DFT results

DFT-r2SCAN run on orthorhombic PdY3O (130) in Cmcm finished: surface energy = 1.07 J/m²
DFT-r2SCAN run on orthorhombic Ti4GeSi7 (010) in I212121 finished: surface energy = 1.94 J/m²
DFT-r2SCAN run on hexagonal Al2ScB6 (10-12) in P6/mmm finished: surface energy = 1.99 J/m²
DFT-r2SCAN run on monoclinic IrZnLa2O6 in P21/c finished: bulk modulus = 169 GPa
r²SCAN0 run on monoclinic Al22Mg7O40 in Cm finished: volume = 9.2 Å³ per atom
DFT-r2SCAN run on L12 Co3Ta finished: largest atomic moment = 0.84 μB, magnetisation = 0.45 T, size of the spin polarisation at Fermi level = 92 %, lead of parallel spins over the best other order = 25 meV per magnetic atom
DFT-r2SCAN run on tetragonal Ni8BaP4 in I4/m finished: energy of formation = -0.67 eV per atom
DFT-r2SCAN run on trigonal La3N2Se in P-3m1 finished: net moment = 0.00 μB per atom
DFT-r2SCAN run on monoclinic Nb2ScO6 in P21/c finished: density = 5.08 g/cm³, energy above competing phases = 46 meV/atom, cohesive energy = 6.90 eV/atom, states at Fermi level = 0.33 per eV per atom
r²SCAN+rVV10 run on ZnCo2S4 in Fd-3m finished: shear modulus = 63 GPa, Young's modulus = 161 GPa
DFT-r2SCAN run on monoclinic Ti5ScN6 (131) in C2/m finished: surface energy = 1.47 J/m²
AMSET (on r²SCAN's bands) run on chalcopyrite lithium indium telluride finished: mobility of electrons in the photodiode = 117.9 cm²/(V s), mobility of holes in the photodiode = 31.7 cm²/(V s)
DFT-r2SCAN run on rhombohedral Ga2Co5Fe in R-3m finished: shear modulus = 97 GPa, Young's modulus = 248 GPa
DFT-HSE06 run on orthorhombic V2HfO6 in Pmn21, temperature: 300 (remark: without scattering by spins, k-mesh untested) finished: lattice thermal conductivity in its best direction at 300 K by the Boltzmann equation in HSE06 = 4.87 W/(m K), mean lattice thermal conductivity with one isotope of each element at 300 K by the Boltzmann equation in HSE06 = 4.73 W/(m K), lattice thermal conductivity along a at 300 K by the Boltzmann equation in HSE06 = 4.87 W/(m K), lattice thermal conductivity along b at 300 K by the Boltzmann equation in HSE06 = 4.60 W/(m K), lattice thermal conductivity along c at 300 K by the Boltzmann equation in HSE06 = 4.65 W/(m K)
DFT-HSE06 run on anti-Ruddlesden-Popper Sr4P2O in I4/mmm finished: calculated band gap = 1.92 eV
DFT-r2SCAN run on tetragonal PdTa in P4/nmm finished: ratio of the second-greatest to the greatest of the three principal plasma energies = 1, share of sunlight that a flat surface absorbs = 44 %, transmittance of daylight through a film 10 nm thick = 18 %, plasmonic quality −ε1/ε2 at 633 nm = 0.00, reflectance at 633 nm = 53 %, contrast of the reflectance between polarisations at 633 nm = 13 points